{"compound": "alpha-Sr2CrO4(001) slab", "space_group": "I4/mmm, no. 139", "system": "12.7 Å slab", "method": "PBE", "mean distance to the nearest neighbour [Å]": 2.119, "distance between the film's outermost nuclei [Å]": 10.34, "shortest distance between two atoms [Å]": 1.904}
{"compound": "orthorhombic PtNiGe2", "space_group": "Pmn2_1, no. 31", "method": "MACE-MPA-0 (machine-learned potential)", "volume [Å³/atom]": 15.4}